Crystal & Space group & Theory & Remark & Alloy formation enthalpy from the C2/m parent compounds Ga2Te5 and Ga2S5 [meV atom⁻¹] \\
\hline
Ga2Te2S3 & C2/m & rev-vdW-DF2 & doubtful: the cell and its end members may not have kept one structure & -4.774 \\